Simulation summary

## (11-21) Hf2Zr6N surface (P-3m1, no. 164)
DFT (r2SCAN) results
work function: 3.20 eV

## ZrZnPb (P63/mmc), (10-11) surface
DFT (r2SCAN) results
work function: 4.33 eV

## (11-20) Y6Pt7Ag surface (R-3, no. 148)
DFT (r2SCAN) results
work function: 3.52 eV

## (110) Ni6CuGe surface (Fm-3m, no. 225)
DFT (r2SCAN) results
work function: 4.45 eV

## (10-11) Rh2HfSn surface (P63/mmc, no. 194)
DFT (r2SCAN) results
work function: 3.90 eV

## LiZrNbN3 (Cmcm), (010) surface
DFT (PBEsol) results
work function: 3.27 eV

## (311) Pr2Tm3Ru2 surface (C2/c, no. 15)
DFT (r2SCAN) results
work function: 2.63 eV

## CuAu7 (I4/mmm), (114) surface
DFT (r2SCAN) results
work function: 5.14 eV

## (331) W3Mo surface (Fm-3m, no. 225)
DFT (r2SCAN) results
work function: 4.39 eV

## YScCu4 (F-43m), (110) surface
DFT (r2SCAN) results
work function: 3.58 eV

## (111) L12 Pt3Ga surface
DFT (r2SCAN) results
work function: 5.06 eV

## Zr3Ni (Cmcm), (010) surface, no spin
DFT (r2SCAN) results
work function: 3.97 eV

## (102) LuTi8O6 surface (P2/m, no. 10)
DFT (r2SCAN) results
work function: 3.46 eV

## (12-31) V3Se4 surface (P63/m, no. 176)
DFT (PBEsol) results
work function: 4.52 eV

## (311) Co2BeAl surface (Fm-3m, no. 225), without spin polarization
DFT (PBEsol) results
work function: 4.38 eV

## (01-14) Pd3Cu3Zn2Al4 surface (P-3m1, no. 164)
DFT (r2SCAN) results
work function: 4.80 eV

## (031) WMoPt4 surface (Pmmm, no. 47)
DFT (r2SCAN) results
work function: 5.14 eV

## Mg3Pt5Ge (P4/nmm), (115) surface
DFT (r2SCAN) results
work function: 4.64 eV

## (101) Ba4TiN4 surface (P-1, no. 2)
DFT (r2SCAN) results
work function: 1.68 eV

## Nb6O (P42/mnm), (113) surface
DFT (r2SCAN) results
work function: 4.26 eV

## Y2AlGe (P21/m), (10-1) surface
DFT (r2SCAN) results
work function: 2.63 eV

## W2Co3Si (P63/mmc), (21-30) surface
DFT (r2SCAN) results
work function: 4.45 eV

## (10-12) FeTa2N3 surface (P63/mmc, no. 194)
DFT (r2SCAN) results
work function: 4.57 eV

## (11-2) V3Ni10Al surface (C2/m, no. 12)
DFT (r2SCAN) results
work function: 5.00 eV